DFT results

Calculations on AgF<sub>5</sub>Sr (space group C2/c, #15) with DFT (r2SCAN) yield a number of 4d electrons per silver atom in filled states of 8.9, a mean energy of the filled silver 4d states measured from the valence band edge of -3.87 eV, a number of 2p electrons per fluorine atom in filled states of 5.7 and a mean energy of the filled fluorine 2p states measured from the valence band edge of -2.61 eV.

Calculations on CuO<sub>5</sub>OsRa (space group C2/c, #15) with r2SCAN+U yield a number of 3d electrons per copper atom in filled states of 9.6, a centre of gravity of the occupied Cu 3d states with respect to the Fermi energy of -2.30 eV, a number of 5d electrons per osmium atom in filled states of 5.0, a centre of gravity of the occupied Os 5d states with respect to the Fermi energy of -5.95 eV, a number of 2p electrons per oxygen atom in filled states of 5.0 and a centre of gravity of the occupied O 2p states with respect to the Fermi energy of -4.10 eV.

Calculations on HRe<sub>3</sub>S<sub>4</sub> (space group C2/m, #12) with DFT (r2SCAN) yield a number of 5d electrons per rhenium atom in filled states of 5.5, a mean energy of the filled rhenium 5d states measured from the valence band edge of -3.16 eV, a number of 1s electrons per hydrogen atom in filled states of 1.2, a mean energy of the filled hydrogen 1s states measured from the valence band edge of -4.83 eV, a number of 3p electrons per sulfur atom in filled states of 4.4 and a mean energy of the filled sulfur 3p states measured from the valence band edge of -3.18 eV.

Calculations on Sr2Pt3ZnAs4 (space group P-4m2) with DFT (r2SCAN) yield a number of 4p electrons per arsenic atom in filled states of 3.9 and a centre of gravity of the occupied As 4p states with respect to the Fermi energy of -4.07 eV.